First-principles data

r2SCAN predicts that the (101) surface of Al4CON2 in I-42m, tetragonal (outermost layer a half-occupied layer of O, subsurface Al) has a calculated surface bandgap Eg of 1.25 eV.
r2SCAN predicts that the (001) surface of CaP4O11 in P21/c (ending in half a plane of O over half a plane of O and 2 O) has a calculated surface bandgap Eg of 3.13 eV.
r2SCAN gives the (011) surface of Ag2Cu(NO3)4 in P-1, triclinic (outermost layer 2 O, subsurface O) a calculated surface bandgap Eg of 1.31 eV.
r2SCAN+rVV10 gives the (010) surface of GeNF in Cmc21, orthorhombic (outermost layer F, subsurface Ge) a calculated surface bandgap Eg of 3.34 eV.
r2SCAN+rVV10 predicts that the (110) surface of Ba2SnS4 in P21/c, monoclinic (outermost layer Ba, subsurface S) has a calculated surface bandgap Eg of 2.42 eV.
r2SCAN predicts that the (01-12) surface of Li3LaAs2 in P-3m1, trigonal (outermost layer As, subsurface Li) has a calculated surface bandgap Eg of 0.81 eV.
r2SCAN predicts that the (20-1) surface of Al4SiO8 in C2/m (ending in O over Al) has a calculated surface bandgap Eg of 4.55 eV.
r2SCAN+rVV10 predicts that the (001) surface of SnIr2S5 in P2/m, monoclinic (outermost layer S, subsurface Sn) has a calculated surface bandgap Eg of 1.20 eV.
r2SCAN+U gives the (001) surface of CsBa2Cr2F11 in I4/mmm (ending in half a plane of CsF over Cr) a calculated surface bandgap Eg of 1.85 eV.
r2SCAN+rVV10 gives the (010) surface of MgSnAsP in Cc, monoclinic (outermost layer SnAsP, subsurface Mg) a calculated surface bandgap Eg of 1.16 eV.
r2SCAN gives the (101) surface of Si2BAs in I-42d, tetragonal (outermost layer a half-occupied layer of Si, subsurface As) a calculated surface bandgap Eg of 0.16 eV.
r2SCAN gives the (11-20) surface of AgTi2(PO4)3 in R-3c (ending in 4 O over P and 2 P) a calculated surface bandgap Eg of 1.68 eV.
r2SCAN predicts that the (010) surface of Ru2Ge3 in Pbcn, orthorhombic (outermost layer Ru, subsurface RuGe2) has a calculated surface bandgap Eg of 0.00 eV.
r2SCAN predicts that the (100) surface of triclinic strontium pyrovanadate (outermost layer 2 O, subsurface O) has a calculated surface bandgap Eg of 3.13 eV.
r2SCAN predicts that the (110) surface of K2Nd(NO3)5·2H2O in Fdd2, orthorhombic (outermost layer O (out of O3H), subsurface O, NO (out of NO2), a half-occupied layer of N, O (out of NO2), OH, O2H, K, NO2, O2H (out of O3H) and O2H) (remark: 4f levels left out) has a calculated surface bandgap Eg of 3.70 eV.
r2SCAN predicts that the (10-1) surface of Ba2Cu2ThS5 in C2/m, monoclinic (outermost layer a half-occupied layer of Cu, subsurface S and S) has a calculated surface bandgap Eg of 1.10 eV.
r2SCAN predicts that the (110) surface of silver phosphate (Ag3PO4) in I-42m, tetragonal (outermost layer a half-occupied layer of Ag, subsurface O) has a calculated surface bandgap Eg of 0.45 eV.
r2SCAN gives the (123) surface of Tl2Fe3S4 in Ibam, orthorhombic (outermost layer 2 Fe, subsurface Fe) a calculated surface bandgap Eg of 0.20 eV.
r2SCAN predicts that the (110) surface of ScRhTe in F-43m, cubic (outermost layer ScRhTe, subsurface ScRhTe) has a calculated surface bandgap Eg of 0.35 eV.
r2SCAN+rVV10 gives the (10-1) surface of titanium triselenide (TiSe3) in P21/m, monoclinic (outermost layer Se, subsurface 2 Se) a calculated surface bandgap Eg of 0.18 eV.
r2SCAN gives the (110) surface of gallium monoxide (GaO) in Imm2, orthorhombic (outermost layer O, subsurface Ga) a calculated surface bandgap Eg of 2.09 eV.
r2SCAN gives the (11-1) surface of SrRuO3 in P21/m (ending in O over O) a calculated surface bandgap Eg of 0.35 eV.
r2SCAN predicts that the (101) surface of tetragonal Sr2ZnMoO6 (outermost layer a half-occupied layer of Zn, subsurface O) has a calculated surface bandgap Eg of 2.36 eV.
r2SCAN predicts that the (001) surface of CaS3O10 in P21/c, monoclinic (outermost layer O (out of 3 O), subsurface O, S, O, 2 O (out of 3 O), SO, O, O, CaO2, 2 S, CaO2, O, O, SO, 3 O, O, S, O, O, S, O, 3 O, SO and 2 O) has a calculated surface bandgap Eg of 5.66 eV.
r2SCAN+rVV10 predicts that the (100) surface of α-arsenic telluride (outermost layer Te, subsurface As) has a calculated surface bandgap Eg of 0.53 eV.
r2SCAN predicts that the (11-20) surface of La3AlVS7 in P63 (ending in La over LaS2) has a calculated surface bandgap Eg of 1.40 eV.
r2SCAN+U gives the (100) surface of Gd5V2O12 in C2, monoclinic (outermost layer 2 Gd, subsurface 4 O) a calculated surface bandgap Eg of 1.09 eV.
r2SCAN+rVV10 gives the (001) surface of chalcopyrite ZnSnAs2 in I-42d (ending in half a plane of As over ZnSn) a calculated surface bandgap Eg of 0.37 eV.
r2SCAN gives the (10-11) surface of Cs3(B12H12)Br in R-3m, rhombohedral (outermost layer a half-occupied layer of Cs2Br, subsurface H) a calculated surface bandgap Eg of 4.64 eV.
r2SCAN predicts that the (010) surface of La2MgO4 in Cmce, orthorhombic (outermost layer O, subsurface La) has a calculated surface bandgap Eg of 3.63 eV.
r2SCAN gives the (001) surface of YPS in Pnma, orthorhombic (outermost layer S, subsurface S and Y) a calculated surface bandgap Eg of 0.52 eV.
r2SCAN gives the (210) surface of cubic antiperovskite Ca3GeO in Pm-3m (ending in half a plane of CaGe over Ca2O) a calculated surface bandgap Eg of 0.01 eV.